{"compound": "an O vacancy near the interface of amorphous SiO2 on amorphous InGaZnO4 (model 2)", "system": "4.4 Å into the amorphous InGaZnO4 from interface 2, at a site bonded to 1 Ga + 1 In + 1 Zn", "method": "HSE06", "remark": "one site in one model; a metastable level; the glass itself may hold the carrier; a nearby site is lower; a lower state of another sort isn't counted; this method missed its lab check", "Et − Ev (+1/0), a-InGaZnO4 [eV]": 2.32, "EC − Et (+1/0, a-InGaZnO4) [eV]": 0.31, "Et − Ev (+1/0), a-SiO2 [eV]": 3.06, "EC − Et (+1/0, a-SiO2) [eV]": 4.41}